{"compound": "InCrO2", "space_group": "R-3m", "system": "Tl substituting for In, 1 in 7", "method": "hybrid DFT (HSE06)", "energy of substitution [eV]": 1.05}
{"compound": "SnGe4Se2Te3", "space_group": "R3m", "method": "DFT (PBEsol)", "remark": "without LO-TO splitting", "highest optical phonon frequency at Γ [1/cm]": 177}
{"compound": "Al2Ti5C2N", "space_group": "R-3m, #166", "system": "Hf substituting for Ti (next to 3 C), 1 in 20", "method": "DFT (PBEsol)", "energy of substitution [eV]": 0.34}
{"compound": "Mg2TaN3", "space_group": "C2/c", "method": "SevenNet-0 (machine-learned potential)", "Voigt–Reuss–Hill shear modulus [GPa]": 65.44, "polycrystalline Young's modulus (Hill) [GPa]": 170.2, "Poisson's ratio (Voigt–Reuss–Hill average)": 0.301, "longitudinal wave velocity of the polycrystalline aggregate [km s⁻¹]": 6.194, "speed of sound (shear waves, polycrystal) [km s⁻¹]": 3.307, "Debye characteristic temperature from elastic data [K]": 473.1}
{"compound": "MgZn5STe4Se", "space_group": "Pm", "method": "DFT-LDA", "remark": "doubtful: it includes the strain energy of another functional's geometry", "energy of mixing ΔE_mix (reference states: MgZn5SSe5 and MgZn5STe5, both in space group Pm) [meV atom⁻¹]": 15.06}
{"compound": "SnGa2MgN4", "space_group": "I-42m, #121", "system": "In substituting for Sn, 1 in 4", "method": "DFT (PBEsol)", "remark": "doubtful", "total spin magnetic moment of the cell [μ_B]": 0.355, "largest atomic spin magnetic moment [μ_B]": 0.060}
{"compound": "palladium phosphide sulfide (PdPS)", "space_group": "P213, #198", "method": "PBEsol+DMFT", "computed energy gap [eV]": 0.00, "expt.": "PdPS (Pbcn): band gap 1.4 eV (single crystal, 300 to 450 K, thermal gap, twice the activation energy, resistivity vs temperature)"}
{"compound": "Ti2Zr2C3", "space_group": "C2/m, #12", "system": "(010)-oriented surface, 8.1 Å film", "method": "hybrid DFT (HSE06)", "computed energy gap [eV]": 0.00}